DFT results

## ordered PbZr0.5Ti0.5O3 in P4mm, #99, -3% uniaxial strain along [110], other dimensions held
PBEsol results
remark: without LO-TO splitting
ω_max(Γ): 789 cm⁻¹